r2SCAN gives Ca2AgAu3Ge2S8 in P2 an average distance between Ag and its 5 nearest neighbours of 2.828 Å and an average distance between Au and its 5 nearest neighbours of 2.828 Å.